Ge–Te–S glass (19 at.% Ge, 72 at.% Te and 9 at.% S) was studied in r²SCAN+rVV10 (remark: a learned potential made the glass; its conductivities tend to be high), where its Cahill-Watson-Pohl minimum thermal conductivity at T = 300 K equals 0.22 W/mK, its Cahill-Pohl minimum thermal conductivity at high temperature equals 0.23 W/mK, its longitudinal sound velocity v$_{l}$ equals 2.10 km/s and its transverse elastic wave velocity equals 1.11 km/s.
Within r²SCAN+rVV10, hafnium titanium zirconium oxide glass (Ti/(Hf+Ti+Zr) = 0.26, Zr/(Hf+Ti+Zr) = 0.22) (remark: a learned potential made the glass) is found to have a Cahill-Watson-Pohl minimum thermal conductivity at T = 300 K of 0.99 W/mK, a Cahill-Pohl minimum thermal conductivity at high temperature of 1.1 W/mK, a longitudinal sound velocity v$_{l}$ of 5.21 km/s and a transverse elastic wave velocity of 2.69 km/s.
amorphous As5Te80Se15 was studied in r²SCAN+rVV10 (remark: a learned potential made the glass; its conductivities tend to be high), where its Cahill-Watson-Pohl minimum thermal conductivity at T = 300 K equals 0.23 W/mK, its Cahill-Pohl minimum thermal conductivity at high temperature equals 0.23 W/mK, its longitudinal sound velocity v$_{l}$ equals 2.15 km/s and its transverse elastic wave velocity equals 1.13 km/s.
Ge–Sb–Te glass (42 at.% Ge, 27 at.% Sb and 31 at.% Te) was studied in r²SCAN+rVV10 (remark: a learned potential made the glass; its conductivities tend to be high), where its Cahill-Watson-Pohl minimum thermal conductivity at T = 300 K equals 0.33 W/mK, its Cahill-Pohl minimum thermal conductivity at high temperature equals 0.34 W/mK, its longitudinal sound velocity v$_{l}$ equals 2.78 km/s and its transverse elastic wave velocity equals 1.54 km/s.
Within r²SCAN+rVV10, (Zr$_{0.58}$Hf$_{0.42}$)O$_{2}$ glass (remark: a learned potential made the glass) is found to have a Cahill-Watson-Pohl minimum thermal conductivity at T = 300 K of 0.99 W/mK, a Cahill-Pohl minimum thermal conductivity at high temperature of 1.1 W/mK, a longitudinal sound velocity v$_{l}$ of 5.33 km/s and a transverse elastic wave velocity of 2.72 km/s.
Within r²SCAN+rVV10, amorphous As49Ge19S32 (remark: a learned potential made the glass; its conductivities tend to be high) is found to have a Cahill-Watson-Pohl minimum thermal conductivity at T = 300 K of 0.38 W/mK, a Cahill-Pohl minimum thermal conductivity at high temperature of 0.39 W/mK, a longitudinal sound velocity v$_{l}$ of 2.87 km/s and a transverse elastic wave velocity of 1.61 km/s.
amorphous As36Ge24Te40 was studied in r²SCAN+rVV10 (remark: a learned potential made the glass; its conductivities tend to be high), where its Cahill-Watson-Pohl minimum thermal conductivity at T = 300 K equals 0.29 W/mK, its Cahill-Pohl minimum thermal conductivity at high temperature equals 0.30 W/mK, its longitudinal sound velocity v$_{l}$ equals 2.50 km/s and its transverse elastic wave velocity equals 1.38 km/s.
Within r²SCAN+rVV10, amorphous Zr42Al23Hf18Si17 oxide (remark: a learned potential made the glass) is found to have a Cahill-Watson-Pohl minimum thermal conductivity at T = 300 K of 1.1 W/mK, a Cahill-Pohl minimum thermal conductivity at high temperature of 1.3 W/mK, a longitudinal sound velocity v$_{l}$ of 5.86 km/s and a transverse elastic wave velocity of 3.09 km/s.
Ge–Te glass (35 at.% Ge and 65 at.% Te) was studied in r²SCAN+rVV10 (remark: a learned potential made the glass; its conductivities tend to be high), where its Cahill-Watson-Pohl minimum thermal conductivity at T = 300 K equals 0.27 W/mK, its Cahill-Pohl minimum thermal conductivity at high temperature equals 0.27 W/mK, its longitudinal sound velocity v$_{l}$ equals 2.40 km/s and its transverse elastic wave velocity equals 1.32 km/s.
Ge–As–Sb–Te glass (14 at.% Ge, 8 at.% As, 14 at.% Sb and 64 at.% Te) was studied in r²SCAN+rVV10 (remark: a learned potential made the glass; its conductivities tend to be high), where its Cahill-Watson-Pohl minimum thermal conductivity at T = 300 K equals 0.24 W/mK, its Cahill-Pohl minimum thermal conductivity at high temperature equals 0.24 W/mK, its longitudinal sound velocity v$_{l}$ equals 2.24 km/s and its transverse elastic wave velocity equals 1.18 km/s.
hafnium tantalum oxide glass (Ta/(Hf+Ta) = 0.13) was studied in r²SCAN+rVV10 (remark: a learned potential made the glass), where its Cahill-Watson-Pohl minimum thermal conductivity at T = 300 K equals 0.87 W/mK, its Cahill-Pohl minimum thermal conductivity at high temperature equals 0.95 W/mK, its longitudinal sound velocity v$_{l}$ equals 4.47 km/s and its transverse elastic wave velocity equals 2.35 km/s.
Ga-In-Zn-O glass (cation ratio Ga:In:Zn = 45:45:10) was studied in r²SCAN+rVV10 (remark: a learned potential made the glass), where its Cahill-Watson-Pohl minimum thermal conductivity at T = 300 K equals 0.98 W/mK, its Cahill-Pohl minimum thermal conductivity at high temperature equals 1.1 W/mK, its longitudinal sound velocity v$_{l}$ equals 5.24 km/s and its transverse elastic wave velocity equals 2.67 km/s.
Within r²SCAN+rVV10, amorphous In56Ga24Zn20 oxide (remark: a learned potential made the glass) is found to have a Cahill-Watson-Pohl minimum thermal conductivity at T = 300 K of 0.90 W/mK, a Cahill-Pohl minimum thermal conductivity at high temperature of 1.0 W/mK, a longitudinal sound velocity v$_{l}$ of 4.95 km/s and a transverse elastic wave velocity of 2.49 km/s.
amorphous Al45Si30Y25 oxide was studied in r²SCAN+rVV10 (remark: a learned potential made the glass), where its Cahill-Watson-Pohl minimum thermal conductivity at T = 300 K equals 1.1 W/mK, its Cahill-Pohl minimum thermal conductivity at high temperature equals 1.3 W/mK, its longitudinal sound velocity v$_{l}$ equals 6.32 km/s and its transverse elastic wave velocity equals 3.37 km/s.
In–Sn–Se glass (14 at.% In, 8 at.% Sn and 78 at.% Se) was studied in r²SCAN+rVV10 (remark: a learned potential made the glass; its conductivities tend to be high), where its Cahill-Watson-Pohl minimum thermal conductivity at T = 300 K equals 0.28 W/mK, its Cahill-Pohl minimum thermal conductivity at high temperature equals 0.29 W/mK, its longitudinal sound velocity v$_{l}$ equals 2.37 km/s and its transverse elastic wave velocity equals 1.28 km/s.
Si-Sr-O-N glass (cation ratio Si:Sr = 93:7, N/(N+O) = 0.67) was studied in r²SCAN+rVV10 (remark: a learned potential made the glass), where its Cahill-Watson-Pohl minimum thermal conductivity at T = 300 K equals 1.4 W/mK, its Cahill-Pohl minimum thermal conductivity at high temperature equals 2.0 W/mK, its longitudinal sound velocity v$_{l}$ equals 8.53 km/s and its transverse elastic wave velocity equals 4.89 km/s.
amorphous Ta80Bi20 oxide was studied in r²SCAN+rVV10 (remark: a learned potential made the glass), where its Cahill-Watson-Pohl minimum thermal conductivity at T = 300 K equals 0.69 W/mK, its Cahill-Pohl minimum thermal conductivity at high temperature equals 0.73 W/mK, its longitudinal sound velocity v$_{l}$ equals 3.70 km/s and its transverse elastic wave velocity equals 2.03 km/s.
Si-Al-O-N glass (cation ratio Si:Al = 69:31, N/(N+O) = 0.4) was studied in r²SCAN+rVV10 (remark: a learned potential made the glass), where its Cahill-Watson-Pohl minimum thermal conductivity at T = 300 K equals 1.4 W/mK, its Cahill-Pohl minimum thermal conductivity at high temperature equals 1.9 W/mK, its longitudinal sound velocity v$_{l}$ equals 8.00 km/s and its transverse elastic wave velocity equals 4.74 km/s.
LaAlZrScO$_{x}$ glass (La:Al:Zr:Sc = 49:23:16:12) was studied in r²SCAN+rVV10 (remark: a learned potential made the glass), where its Cahill-Watson-Pohl minimum thermal conductivity at T = 300 K equals 0.89 W/mK, its Cahill-Pohl minimum thermal conductivity at high temperature equals 1.0 W/mK, its longitudinal sound velocity v$_{l}$ equals 5.22 km/s and its transverse elastic wave velocity equals 2.67 km/s.
Within r²SCAN+rVV10, amorphous La53Ti35Y12 oxide (remark: a learned potential made the glass) is found to have a Cahill-Watson-Pohl minimum thermal conductivity at T = 300 K of 0.85 W/mK, a Cahill-Pohl minimum thermal conductivity at high temperature of 0.94 W/mK, a longitudinal sound velocity v$_{l}$ of 5.00 km/s and a transverse elastic wave velocity of 2.53 km/s.
Within r²SCAN+rVV10, Sn-In-Ga-O glass (cation ratio Sn:In:Ga = 38:35:27) (remark: a learned potential made the glass) is found to have a Cahill-Watson-Pohl minimum thermal conductivity at T = 300 K of 0.95 W/mK, a Cahill-Pohl minimum thermal conductivity at high temperature of 1.1 W/mK, a longitudinal sound velocity v$_{l}$ of 5.15 km/s and a transverse elastic wave velocity of 2.63 km/s.
Zr-Ba-O-N glass (cation ratio Zr:Ba = 75:25, N/(N+O) = 0.13) was studied in r²SCAN+rVV10 (remark: a learned potential made the glass), where its Cahill-Watson-Pohl minimum thermal conductivity at T = 300 K equals 0.84 W/mK, its Cahill-Pohl minimum thermal conductivity at high temperature equals 0.92 W/mK, its longitudinal sound velocity v$_{l}$ equals 4.90 km/s and its transverse elastic wave velocity equals 2.59 km/s.
Within r²SCAN+rVV10, amorphous Ge36Sb31Te33 (remark: a learned potential made the glass; its conductivities tend to be high) is found to have a Cahill-Watson-Pohl minimum thermal conductivity at T = 300 K of 0.32 W/mK, a Cahill-Pohl minimum thermal conductivity at high temperature of 0.33 W/mK, a longitudinal sound velocity v$_{l}$ of 2.73 km/s and a transverse elastic wave velocity of 1.53 km/s.
zinc silicon oxide glass (Si/(Zn+Si) = 0.21) was studied in r²SCAN+rVV10 (remark: a learned potential made the glass), where its Cahill-Watson-Pohl minimum thermal conductivity at T = 300 K equals 0.95 W/mK, its Cahill-Pohl minimum thermal conductivity at high temperature equals 1.1 W/mK, its longitudinal sound velocity v$_{l}$ equals 5.11 km/s and its transverse elastic wave velocity equals 2.57 km/s.
TiBiO$_{x}$ glass (Ti:Bi = 54:46) was studied in r²SCAN+rVV10 (remark: a learned potential made the glass), where its Cahill-Watson-Pohl minimum thermal conductivity at T = 300 K equals 0.75 W/mK, its Cahill-Pohl minimum thermal conductivity at high temperature equals 0.81 W/mK, its longitudinal sound velocity v$_{l}$ equals 4.10 km/s and its transverse elastic wave velocity equals 2.16 km/s.
Within r²SCAN+rVV10, As–Sb–S glass (29 at.% As, 33 at.% Sb and 38 at.% S) (remark: a learned potential made the glass; its conductivities tend to be high) is found to have a Cahill-Watson-Pohl minimum thermal conductivity at T = 300 K of 0.32 W/mK, a Cahill-Pohl minimum thermal conductivity at high temperature of 0.32 W/mK, a longitudinal sound velocity v$_{l}$ of 2.53 km/s and a transverse elastic wave velocity of 1.39 km/s.
P–Se glass (9 at.% P and 91 at.% Se) was studied in r²SCAN+rVV10 (remark: a learned potential made the glass; its conductivities tend to be high), where its Cahill-Watson-Pohl minimum thermal conductivity at T = 300 K equals 0.24 W/mK, its Cahill-Pohl minimum thermal conductivity at high temperature equals 0.25 W/mK, its longitudinal sound velocity v$_{l}$ equals 2.06 km/s and its transverse elastic wave velocity equals 1.12 km/s.
silicon strontium oxide glass (Sr/(Si+Sr) = 0.15) was studied in r²SCAN+rVV10 (remark: a learned potential made the glass), where its Cahill-Watson-Pohl minimum thermal conductivity at T = 300 K equals 0.95 W/mK, its Cahill-Pohl minimum thermal conductivity at high temperature equals 1.1 W/mK, its longitudinal sound velocity v$_{l}$ equals 5.31 km/s and its transverse elastic wave velocity equals 3.08 km/s.
SnZnGaO$_{x}$ glass (Sn:Zn:Ga = 39:39:22) was studied in r²SCAN+rVV10 (remark: a learned potential made the glass), where its Cahill-Watson-Pohl minimum thermal conductivity at T = 300 K equals 0.99 W/mK, its Cahill-Pohl minimum thermal conductivity at high temperature equals 1.1 W/mK, its longitudinal sound velocity v$_{l}$ equals 5.32 km/s and its transverse elastic wave velocity equals 2.71 km/s.
Ge–As–Te–Se glass (13 at.% Ge, 42 at.% As, 25 at.% Te and 20 at.% Se) was studied in r²SCAN+rVV10 (remark: a learned potential made the glass; its conductivities tend to be high), where its Cahill-Watson-Pohl minimum thermal conductivity at T = 300 K equals 0.29 W/mK, its Cahill-Pohl minimum thermal conductivity at high temperature equals 0.29 W/mK, its longitudinal sound velocity v$_{l}$ equals 2.40 km/s and its transverse elastic wave velocity equals 1.31 km/s.
Within r²SCAN+rVV10, WPbTeO$_{x}$ glass (W:Pb:Te = 40:22:38) (remark: a learned potential made the glass) is found to have a Cahill-Watson-Pohl minimum thermal conductivity at T = 300 K of 0.49 W/mK, a Cahill-Pohl minimum thermal conductivity at high temperature of 0.51 W/mK, a longitudinal sound velocity v$_{l}$ of 2.76 km/s and a transverse elastic wave velocity of 1.54 km/s.
amorphous Si52La25Ba23 oxide was studied in r²SCAN+rVV10 (remark: a learned potential made the glass), where its Cahill-Watson-Pohl minimum thermal conductivity at T = 300 K equals 0.75 W/mK, its Cahill-Pohl minimum thermal conductivity at high temperature equals 0.81 W/mK, its longitudinal sound velocity v$_{l}$ equals 4.49 km/s and its transverse elastic wave velocity equals 2.36 km/s.